First-principles data

* MoO₆Tl₂ (space group P2/c, No. 13): HSE06 theoretical band gap 2.61 eV
* Ag₈CuGa₈GdHg₁₄S₃₂ (space group P1, No. 1): r²SCAN theoretical band gap 0.44 eV